Simulation summary

Q: What does DFT-HSE06 give for LuY(BO3)2 [R-3] (wavelength: 589)?
A: The HSE06 refractive index at 589 nm is 1.75 and the Δn at 589 nm (HSE06 bands) is 0.051.

Task: estimate the DFT-HSE06 result for cadmium carbodiimide (CdCN2) [P63/mmc] (wavelength: 589).
Answer: HSE06 refractive index at 589 nm 2.04 and Δn at 589 nm (HSE06 bands) 0.718